First-principles data

| crystal | symmetry | system | theory | result |
|---|---|---|---|---|
| (110)-oriented B2 LuAu surface | Pm-3m, cubic | 10.0 Å thick | AM05 | density of states within about 0.2 eV of the Fermi energy 0.657 states/eV per atom |
| (100)-oriented orthorhombic Fe<sub>2</sub>Co surface | Fmmm, orthorhombic | 7.1 Å thick | WC | density of states within about 0.2 eV of the Fermi energy 0.984 states/eV per atom; spin polarization P close to the Fermi level -66.37 %; maximum local spin moment 2.928 μB |